Calculated properties

Q: What does BLYP give for TiSn2SiO8 (space group P-1)?
A: The orientationally averaged effective hole mass (harmonic average) is 1.768 m0.

Q: What does GFN1-xTB (tight binding) give for W3MoS4Se4 (space group P3m1) (-2.4% uniaxial strain along [1-100])?
A: The orientationally averaged effective hole mass (harmonic average) is 1.559 m0.